First-principles data

Calculations on Zn2InTaN4 (Pmn21) with GW (G0W0@r2SCAN) yield a calculated min. direct gap of 3.17 eV, a quasiparticle renormalization factor Z at the VBM of 0.77, a QP weight at the CBM of 0.81, a calculated fundamental gap including spin–orbit effects of 2.95 eV and a calculated lowest direct energy gap with spin–orbit effects of 3.17 eV.